According to HSE06, PdIn₁₀S₁₀ (palladium indium sulfide) [#55] has a calculated min. direct gap of 0.32 eV, a calculated fundamental gap including spin–orbit effects of 0.32 eV and a calculated direct gap E_g,dir with spin-orbit coupling included of 0.32 eV.